First-principles data

Compound  Symmetry  Case  Method  Remark  Result
BaIrGeO6  P312  -1% biaxial strain in the (0001) plane  rSCAN  -  DOS within ~0.2 eV of EF 0.889 states/eV per atom; largest atomic spin magnetic moment 0.001 μB
NbMoCo6  P4/mmm  -  r2SCAN+rVV10  -  DOS within ~0.2 eV of EF 0.864 states/eV per atom; spin polarization near the Fermi level -54.05 %; largest atomic spin magnetic moment 1.606 μB
cubic TaIr₂  Fd-3m  -  r2SCAN+rVV10  -  DOS within ~0.2 eV of EF 1.145 states/eV per atom
Ta3MoC4  I4/mmm  -  AM05  -  DOS within ~0.2 eV of EF 0.404 states/eV per atom
cubic TiFe₄Ir  F-43m  uniaxial strain ε = +2.4% along [001]  r2SCAN meta-GGA  doubtful  DOS within ~0.2 eV of EF 0.848 states/eV per atom; spin polarization near the Fermi level -57.86 %; largest atomic spin magnetic moment 2.728 μB; orbital moment m_orb of the most strongly magnetic element 0.082 μB; strain energy 4.241 meV/atom; σ (uniaxial, tension positive) 4.426 GPa
orthorhombic MnFe₃PtNi₃  Imm2  -  vdW-DF2  -  DOS within ~0.2 eV of EF 1.058 states/eV per atom; spin polarization near the Fermi level -12.97 %; largest atomic spin magnetic moment 2.903 μB
hexagonal Lu₄InGaN₂  P-6m2  -  DFT (PBEsol)  -  DOS within ~0.2 eV of EF 0.479 states/eV per atom; GH 66.50 GPa; VRH-averaged elastic modulus E 164.6 GPa; single-crystal elastic constant C11 192.8 GPa; single-crystal elastic constant C12 60.31 GPa; single-crystal elastic constant C13 59.04 GPa
tetragonal Cd₄Sb₂Se  I4/mmm  in the unit cell of Cd₄Sb₂S  HSEsol+SOC  -  DOS within ~0.2 eV of EF 0.312 states/eV per atom
rhombohedral ZrRh₄Ga₃  R-3m  -  WC  -  DOS within ~0.2 eV of EF 0.576 states/eV per atom
orthorhombic Hf₂B₃C  Imm2  -  HSE06 hybrid DFT  -  DOS within ~0.2 eV of EF 0.230 states/eV per atom
tetragonal Ti₄CrFe₃  P4/mmm  -  DFT-LDA  -  DOS within ~0.2 eV of EF 0.676 states/eV per atom
Sr2Pd4As3  I-4m2  at 2 GPa  DFT-LDA  -  DOS within ~0.2 eV of EF 0.468 states/eV per atom
cubic LuRu  Pm-3m  -  r2SCAN meta-GGA  -  DOS within ~0.2 eV of EF 0.886 states/eV per atom; average Fermi velocity 5.623 10⁵ m/s; GH 56.77 GPa; VRH-averaged elastic modulus E 149.6 GPa; single-crystal elastic constant C11 237.9 GPa; single-crystal elastic constant C12 86.39 GPa
tetragonal SnTe  I4₁md  -  revTPSS  -  DOS within ~0.2 eV of EF 0.502 states/eV per atom; average Fermi velocity 4.044 10⁵ m/s
monoclinic Pb₂SnHgTe₄  P2/m  -  HSE06 hybrid DFT  -  DOS within ~0.2 eV of EF 0.146 states/eV per atom
orthorhombic V₂Pt₃  Cmcm  -  HSE03  -  DOS within ~0.2 eV of EF 0.775 states/eV per atom